Calculated properties

Task: estimate the HSE06 ΔSCF on r2SCAN geometries result for an In atom (with a share of the trapped electrons; neighbours O at 2.10, 2.13 and 2.14 Å; nearest metal In at 2.74 Å; 3.69 Å from the defect) at interstitial H (charge -1; as a hydroxyl; nearest metals Zn at 2.5 Å, In at 2.5 Å, In at 2.7 Å, In at 2.8 Å and In at 3.0 Å) in amorphous indium gallium zinc oxide with an atomic ratio of In:Ga:Zn = 4:1:1 (remark: not checked against measurements; a learned potential made the glass; metals trap two of the electrons, and in HSE06 such forms are almost never as stable as charge +1; includes a lasting rearrangement of the glass; without the cell's charged background, about 0.2 eV higher per unit of positive charge).
Answer: In 3d binding energy relative to the average for indium in the defect-free film -0.03 eV

Q: What does r2SCAN ΔSCF give for an In atom (with a share of the trapped electrons; neighbours O at 2.04, 2.09 and 2.11 Å; nearest metal In at 2.88 Å; 1.65 Å from the defect) at an O vacancy (charge 0; the missing O was bonded to 3 In; nearest metals In at 1.6 Å, In at 1.7 Å, In at 2.0 Å and In at 3.8 Å) in amorphous In-Zn oxide (In:Zn = 5:1) (remark: not checked against measurements; a learned potential made the glass)?
A: The In 3d binding energy relative to the average for indium in the defect-free film is -0.06 eV.

Task: estimate the LAK ΔSCF on r2SCAN geometries result for an In atom (with a share of the trapped electrons; neighbours O at 2.08, 2.25 and 2.37 Å; nearest metal Zn at 2.81 Å; 2.73 Å from the defect) at interstitial H (charge -1; as a hydroxyl; nearest metals In at 2.3 Å, Zn at 2.5 Å, In at 2.5 Å, In at 2.7 Å and Zn at 3.0 Å) in amorphous indium gallium zinc oxide with an atomic ratio of In:Ga:Zn = 5:1:3 (remark: not checked against measurements; a learned potential made the glass; metals trap two of the electrons, and in HSE06 such forms are almost never as stable as charge +1; includes a lasting rearrangement of the glass; without the cell's charged background, about 0.2 eV higher per unit of positive charge).
Answer: In 3d binding energy relative to the average for indium in the defect-free film -0.04 eV

Task: estimate the LAK ΔSCF on r2SCAN geometries result for an In atom (neighbours O at 2.05, 2.22, 2.24, 2.38 and 2.42 Å; H at 1.80 Å; nearest metal Zn at 2.86 Å; 1.8 Å from the defect) at interstitial H (charge -1; as H on metal; nearest metals In at 1.8 Å, Ga at 2.4 Å, Ga at 2.9 Å, In at 2.9 Å and Zn at 3.0 Å) in amorphous indium gallium zinc oxide with an atomic ratio of In:Ga:Zn = 3:2:1 (remark: not checked against measurements; a learned potential made the glass; usually not the lowest form at this charge; without the cell's charged background, about 0.2 eV higher per unit of positive charge).
Answer: In 3d binding energy relative to the average for indium in the defect-free film 0.07 eV